Calculated properties

At the DFT (PBE) level, TiNi austenite shows a calculated density of 6.491 g/cm^3, an average nearest-neighbor distance of 2.606 Å, a length of lattice vector a of 3.010 Å and a mean bond length between the Ni site and its 8 nearest neighbours of 2.606 Å. As measured, TiNi (Pm-3m) has a density of 6.45 g/cm³ (high-temperature phase, Nitinol, near-equiatomic) and a = 3.019 Å (CsCl type).
At the DFT (PBEsol) level, rhombohedral Ti<sub>3</sub>V<sub>2</sub>CN<sub>4</sub> in R3m, rhombohedral (at 12 GPa) shows a mean density of states in a window of roughly ±0.2 eV centred on E<sub>F</sub> of 0.463 states/eV per atom.